Simulation summary

thermal ALD growth of Ir on Ir(111) with the (η⁵-C5H5)Ir(CO)2 half-cycle followed by the N$_2$O half-cycle (doses: 10 Pa for 2 s then 100 Pa for 10 s, with 5 s purges) was studied in a mean-field microkinetic model on rev-vdW-DF2 (worse than guessing on published processes) (remark: this model missed its lab check; the precursor already loosens a ligand as it lands; the model has no sink for the precursor's carbon, so any that stays limits growth; self-limited growth, with solid C favoured), where its net per-cycle Ir growth at 300 °C equals 2.9 atoms/nm².
Within a mean-field microkinetic model on optB88-vdW//rev-vdW-DF2 (worse than guessing on published processes), thermal ALD of IrSi on Si-terminated IrSi(011) (axes b < a < c) from Ir(acac)3, then SiH2Cl2 (doses: 10 Pa for 2 s then 100 Pa for 10 s, with 5 s purges, acac: acetylacetonate) (remark: this model missed its lab check; growth from the precursor alone may be false; the model has no sink for the precursor's carbon, so any that stays limits growth; some by-products' volatility is assumed; self-limited growth, with solid SiO2 favoured) is found to have a net per-cycle Ir growth at 300 °C of 0.29 atoms/nm² and a net per-cycle Si growth at 300 °C of 0.36 atoms/nm².